HSE06 run on tetragonal TiLi2MgS4 (#121) finished: formation energy = -1.44 eV/atom
r2SCAN run on tetragonal Fe2CaSi2 (#139), 2 GPa finished: density of states within about 0.2 eV of the Fermi level = 0.416 states/eV per atom, spin polarisation near the Fermi level = 47.07 %, largest spin moment on one atom = 2.211 μB
r2SCAN run on orthorhombic IrMnTi (#74), cell parameters taken from ZrMnIr finished: magnetic moment = 0.11 μB/atom
PBEsol run on Al7P6Sb (Cm), -0.75% uniaxial strain along [010] finished: theoretical band gap = 0.41 eV